{"formula": "olivine-type GeNaO4Sm", "xc": "DD-RSH-CAM", "remark": "4f levels left out", "theoretical smallest vertical gap relative to the band gap Eg, both from DD-RSH-CAM [eV]": 0.17}
{"formula": "Sr5Sn2P6", "sg": "Pbam", "case": "K on Sr's site", "xc": "the study of a defect (r2SCAN, against HSE06's band edges)", "formation energy of the defect with the Fermi level at mid-gap, under growth conditions that favour it [eV]": 0.70}
{"formula": "Mn3Fe9Rh", "sg": "P1", "case": "(01-3) surface", "xc": "DFT-r2SCAN", "γ_surf [J m-2]": 2.38}
{"formula": "CrO48Pm16Se7", "sg": "P-1", "xc": "DFT-r2SCAN", "cell volume per atom [Å³/atom]": 13.0}
{"formula": "O3SnZr", "sg": "Pbam", "xc": "DFT-HSE06", "theoretical band-gap energy [eV]": 3.20}
{"formula": "Ag2CdSnTe4", "sg": "I-42m", "xc": "r2SCAN+rVV10", "crystal elongation from the Wulff construction": 1, "Wulff shape flatness": 1.29, "average surface energy of the equilibrium crystal shape [J m-2]": 0.39, "formation energy of a 5-nanometer particle [eV per atom]": -0.118, "particle sphericity from the Wulff construction": 0.94, "area fraction of {001} facets in the Wulff shape [%]": 25.1}
{"formula": "1T-MoS2", "sg": "P-3m1", "case": "(10-13) surface", "xc": "r2SCAN+rVV10", "remark": "perhaps lowered by a distortion", "γ_surf [J m-2]": 0.29}
{"formula": "ordered Mg0.5Zn0.5S", "sg": "Pna2_1", "xc": "DFT-HSE06", "theoretical band-gap energy [eV]": 3.96}
{"formula": "Mo4N3", "sg": "Imm2", "xc": "DFT-PBEsol", "formation energy from the elements [eV per atom]": -0.55}
{"formula": "Ni3In2Se2", "sg": "R-3m", "xc": "r2SCAN+rVV10", "net magnetic moment μ [μ_B/atom]": 0.00}
{"formula": "Al2BaO7Sb2", "sg": "R32", "xc": "r2SCAN+rVV10", "shear modulus G [GPa]": 25, "Young's modulus E [GPa]": 66}
{"formula": "(10-1) X2-O5Sc2Si surface", "sg": "C2/c", "xc": "DFT-r2SCAN", "E_ads(H2O) on a metal or metalloid ion [eV]": -1.16, "E_ads(CO) on a metal or metalloid ion [eV]": -0.45, "CO adsorption energy minus H2O adsorption energy on a metal/metalloid cation [eV]": 0.71}
{"formula": "Ga4LiPu", "sg": "P-6m2", "xc": "r2SCAN+rVV10", "density [g/cc]": 7.91, "energy relative to competing phases [meV/atom]": -28, "cohesive energy [eV per atom]": 3.38, "density of states at the Fermi level [per eV per atom]": 0.56}
{"formula": "AgAlGeSe4", "sg": "I-4", "xc": "DFT-HSE06", "theoretical smallest valence-to-conduction band separation at the same k-point [eV]": 2.50}
{"formula": "ordered MgSn0.5Ge0.5P2", "sg": "I-4", "case": "carriers: electrons", "xc": "DFT-HSE06", "me* (HSE06, lightest direction) [m_e]": 0.40, "largest principal electron effective mass (HSE06) [m_e]": 0.49, "density of states effective mass for electrons mde with the HSE06 hybrid functional [m_e]": 0.57, "assured HSE06 electron DOS effective mass [m_e]": 0.41, "Nv*K* (electrons, HSE06)": 1.6, "assured Nv*K* for electrons (HSE06)": 1.1}
{"formula": "C3TiZr2", "sg": "P-3m1", "xc": "DFT-r2SCAN", "bulk modulus B0 [GPa]": 237}